First-principles data

crystal & space group & system & method & remark & elastic strain energy [meV/atom] & average in-plane stress (tensile positive) [GPa] \\
\hline
ordered Cd$_{0.25}$Zn$_{0.75}$O & Pm & under biaxial strain of -3% in the (001) plane & BLYP & - & 12.08 & -4.645 \\
VPd$_{3}$Ni$_{2}$SiGe$_{2}$ & Pm & (001) biaxial strain, ε$_{∥}$ = +2.4%, ε$_{⊥}$ = 0 & SevenNet-0 (machine-learned potential) & doubtful: it relaxed to a cell whose proportions differ from the given one's by over 8% & 15.85 & 7.227 \\
MgSc$_{2}$Ga$_{2}$ & P4/mbm & (001) biaxial strain, ε$_{∥}$ = +1.5%, ε$_{⊥}$ = 0 & PET-OMat-S (machine-learned potential) & doubtful: it relaxed to a cell whose proportions differ from the given one's by over 8% & 4.090 & 2.123 \\
In$_{3}$NAs$_{2}$ & Imm2 & under biaxial strain of +1% in the (001) plane & WC & - & 1.153 & 0.780 \\